Computed values

formula; space group; system; functional; result
PtSbF; P3m1; under 2 GPa pressure; rev-vdW-DF2; calculated electronic band gap 0.00 eV
CdZnSeTe; Pmm2; -2% biaxial strain in the (001) plane; Stillinger-Weber (force field); "energy relative to the unstrained structure 5.475 meV/atom; direction-averaged in-plane stress σip (positive for tension) -1.622 GPa"
IrPt; R-3m; -; LAK; "DOS near EF (about ±0.2 eV) 1.292 states/eV per atom; average Fermi velocity 4.889 10⁵ m/s"
Ta5TiC3Si3; Cm; (001) plane strained biaxially by -2.25%; PBEsol; atomic volume 13.3 Å³ per atom